First-principles data

Ba$_{6}$Sc$_{2}$Al$_{4}$O$_{15}$ (space group #13), $\mathrm{Mg_{Al}}$, site 4g at 0.25 0.25 0.05 / r2SCAN with HSE06 band edges (remark: further charges may be stable) / acceptor level (0/-1) above E$_{v}$: 1.16 eV / acceptor level (0/-1) below E$_{c}$: 4.21 eV
Ta$_{2}$FeB$_{2}$ (space group #127), (201) face, B termination above Ta / r2SCAN / azimuthally averaged tensile surface stress: 3.7 N/m